Simulation summary

Compound & Space group & Functional & Remark & Result & lab value \\
\hline
LiFeO2 & I-42d & r²SCAN+U & - & maximum local moment m_max 3.70 μB; magnetic polarization J 0.00 T; energy change from FM to the most stable non-FM ordering -277 meV per magnetic atom & LiFeO2 (tetragonal, I41/amd): ordered moment 4.5 μB (for Fe, 77 K) \\
Dy2CoTcO6 & P21/m & r²SCAN & 4f moments left out & maximum local moment m_max 2.44 μB; magnetic polarization J 0.00 T; energy change from FM to the most stable non-FM ordering -66 meV per magnetic atom & - \\
KGdTe₄ & P4/nbm, no. 125 & PBE & - & maximum local moment m_max 6.93 μB; magnetic polarization J 0.00 T; energy change from FM to the most stable non-FM ordering -6 meV per magnetic atom & - \\
Na₅Mn₃F₁₂ & P1̄, no. 2 & r²SCAN+U & - & maximum local moment m_max 4.22 μB; magnetic polarization J 0.19 T; energy change from FM to the most stable non-FM ordering -20 meV per magnetic atom & - \\
Li₃MnAgAs₂ & I2₁2₁2₁, no. 24 & r²SCAN & - & maximum local moment m_max 4.08 μB; magnetic polarization J 0.00 T; energy change from FM to the most stable non-FM ordering -146 meV per magnetic atom & - \\
Ca₆Ni₂₃ & Fm3̄m, no. 225 & r²SCAN & - & maximum local moment m_max 0.77 μB; magnetic polarization J 0.31 T; absolute spin polarisation at the Fermi level 72 %; energy change from FM to the most stable non-FM ordering 12 meV per magnetic atom & - \\
Mn₂Cu₅GeAs₂ & I4/mmm, no. 139 & r²SCAN+rVV10 & - & maximum local moment m_max 3.85 μB; magnetic polarization J 0.00 T; absolute spin polarisation at the Fermi level 0.0 %; energy change from FM to the most stable non-FM ordering -123.3 meV per magnetic atom & - \\
BaSrCr₂Se₄ & Pmmn, no. 59 & PBE & - & maximum local moment m_max 3.08 μB; magnetic polarization J 0.00 T; energy change from FM to the most stable non-FM ordering -276 meV per magnetic atom & - \\
NaVF₃ & Fddd, no. 70 & r²SCAN+rVV10 & - & maximum local moment m_max 2.24 μB; magnetic polarization J 0.00 T; energy change from FM to the most stable non-FM ordering -45 meV per magnetic atom & - \\
CrNbF₆ & I4/mmm, no. 139 & PBE & - & maximum local moment m_max 3.00 μB; magnetic polarization J 0.00 T & - \\
LiMn2CuAs2 & P4222 & r²SCAN & - & maximum local moment m_max 4.01 μB; magnetic polarization J 0.00 T; energy change from FM to the most stable non-FM ordering -347 meV per magnetic atom & - \\
K2UReO6 & Fm-3m & r²SCAN+U & - & maximum local moment m_max 1.09 μB; magnetic polarization J 0.25 T; absolute spin polarisation at the Fermi level 100 %; energy change from FM to the most stable non-FM ordering 27.9 meV per magnetic atom & - \\
CsCuF₃ & Cmcm, no. 63 & r²SCAN & the magnetic order is undecided & maximum local moment m_max 0.77 μB; magnetic polarization J 0.13 T; energy change from FM to the most stable non-FM ordering 0.0 meV per magnetic atom & - \\
Cs₂CuBeF₆ & P2₁/m, no. 11 & r²SCAN & the magnetic order is undecided & maximum local moment m_max 0.73 μB; magnetic polarization J 0.06 T; energy change from FM to the most stable non-FM ordering 0.0 meV per magnetic atom & - \\
V₃O₇ (trivanadium heptaoxide) & P2₁/m, no. 11 & r²SCAN+rVV10 & the magnetic order is undecided & maximum local moment m_max 0.43 μB; magnetic polarization J 0.10 T; absolute spin polarisation at the Fermi level 100 %; energy change from FM to the most stable non-FM ordering 2 meV per magnetic atom & - \\
Pb₂CrOsO₆ & P4/mmm, no. 123 & r²SCAN+U & - & maximum local moment m_max 2.34 μB; magnetic polarization J 0.00 T; energy change from FM to the most stable non-FM ordering -186 meV per magnetic atom & - \\
LuRuO₄ & C2/c, no. 15 & r²SCAN & - & maximum local moment m_max 1.40 μB; magnetic polarization J 0.00 T; energy change from FM to the most stable non-FM ordering -47 meV per magnetic atom & - \\
MnFe₂F₉ & P4/mmm, no. 123 & PBE & - & maximum local moment m_max 3.81 μB; magnetic polarization J 0.01 T; absolute spin polarisation at the Fermi level 25 %; energy change from FM to the most stable non-FM ordering -81.9 meV per magnetic atom & - \\
Li₅CrCl₈ & Cmmm, no. 65 & r²SCAN+U & the magnetic order is undecided & maximum local moment m_max 2.76 μB; magnetic polarization J 0.13 T; energy change from FM to the most stable non-FM ordering 0.0 meV per magnetic atom & - \\
FeCr3S6 & R3 & HSE06 & - & maximum local moment m_max 3.69 μB; magnetic polarization J 0.25 T; energy change from FM to the most stable non-FM ordering -84 meV per magnetic atom & - \\
Gd₆CoCuCd & Immm, no. 71 & r²SCAN & - & maximum local moment m_max 7.31 μB; magnetic polarization J 2.23 T; absolute spin polarisation at the Fermi level 19 % & - \\
UGeAs & P4/nmm, no. 129 & r²SCAN & - & maximum local moment m_max 1.91 μB; magnetic polarization J 0.00 T; absolute spin polarisation at the Fermi level 0.0 %; energy change from FM to the most stable non-FM ordering -29 meV per magnetic atom & - \\
LuHf₃Rh₂ & Fmm2, no. 42 & r²SCAN & the magnetic order is undecided & maximum local moment m_max 0.14 μB; magnetic polarization J 0.07 T; absolute spin polarisation at the Fermi level 9 %; energy change from FM to the most stable non-FM ordering 4 meV per magnetic atom & - \\
Li3Ni4Al3O10 & Pm & r²SCAN+U & - & maximum local moment m_max 1.66 μB; magnetic polarization J 0.00 T; energy change from FM to the most stable non-FM ordering -113 meV per magnetic atom & - \\
TlFeF₄ & P2₁/m, no. 11 & r²SCAN+U & - & maximum local moment m_max 4.04 μB; magnetic polarization J 0.00 T; energy change from FM to the most stable non-FM ordering -97 meV per magnetic atom & - \\
Cs₄CuO₄ & P4̄3m, no. 215 & r²SCAN & - & maximum local moment m_max 0.94 μB; magnetic polarization J 0.00 T; energy change from FM to the most stable non-FM ordering -3 meV per magnetic atom & - \\
MnCo & Pm3̄m, no. 221 & PBE & - & maximum local moment m_max 2.77 μB; magnetic polarization J 2.02 T; absolute spin polarisation at the Fermi level 83 %; energy change from FM to the most stable non-FM ordering 127.9 meV per magnetic atom & - \\
LiFeMoO₄ & Imma, no. 74 & r²SCAN+U & - & maximum local moment m_max 3.72 μB; magnetic polarization J 0.46 T; energy change from FM to the most stable non-FM ordering -202 meV per magnetic atom & - \\
Mn₂FeO₂(AsO₄) & P1̄, no. 2 & r²SCAN+U & - & maximum local moment m_max 4.12 μB; magnetic polarization J 0.49 T; energy change from FM to the most stable non-FM ordering -131 meV per magnetic atom & - \\
CrMoF7 & C2/c & r²SCAN+U & - & maximum local moment m_max 2.39 μB; magnetic polarization J 0.00 T; energy change from FM to the most stable non-FM ordering -10 meV per magnetic atom & - \\
MnCl₃ (manganic chloride) & C2/c, no. 15 & r²SCAN+U & - & maximum local moment m_max 3.89 μB; magnetic polarization J 0.52 T; absolute spin polarisation at the Fermi level 100 %; energy change from FM to the most stable non-FM ordering 30.8 meV per magnetic atom & - \\
MnFeF₆ & P3̄, no. 147 & r²SCAN+U & - & maximum local moment m_max 4.10 μB; magnetic polarization J 0.23 T; energy change from FM to the most stable non-FM ordering -37 meV per magnetic atom & - \\